Calculated properties

r2SCAN run on Ni8Sb (I4/mmm) finished: calculated band gap = 0.00 eV
HSE06 run on Sr2CdPAs (Cmc21) finished: calculated smallest direct gap = 1.324 eV
HSE06 run on Fe3Co2Pt4Ni (Pmm2), (110) surface, 6.4 Å film finished: WF = 4.76 eV
HSE06 run on Sr3Au2Sn2 (C2/m), (001) facet, film thickness 15.1 Å finished: calculated band gap = 0.00 eV
r2SCAN run on RhAuIn4 (P4/mmm) finished: formation enthalpy = -0.37 eV per atom
r2SCAN run on Hf5IrGa2 (Fmmm), neutral missing Ir atom (v_{Ir}), periodic cell with 32 atoms finished: near-Fermi-level density of states (DOS, window half-width ≈ 0.4 eV) = 0.874 states/eV per atom
MACE-MPA-0 (machine-learned potential) run on NiSi2P3 (Imm2), (100) facet, film thickness 7.0 Å finished: surface energy per unit area = 0.82 J/m2
PBEsol run on ZrAgAl (Cmcm), (110) surface, 9.1 Å film finished: near-Fermi-level density of states (DOS, window half-width ≈ 0.2 eV) = 0.776 states/eV per atom
HSEsol run on WMoSi2 (P4mm), (110) surface, 6.7 Å film finished: calculated band gap = 0.00 eV
HSE06 run on KUF6 (R-3), (11-20) facet, film thickness 11.5 Å finished: maximum local spin moment = 0.853 μB
PBEsol run on MnBiS2Br (C2/m), (100) facet, film thickness 6.2 Å (remark: not the ground state) finished: maximum local spin moment = 4.111 μB
mBEEF run on Na2Cu2ZrS4 (C2/m), (001) facet, film thickness 13.0 Å finished: conduction band minimum below the vacuum level = 2.57 eV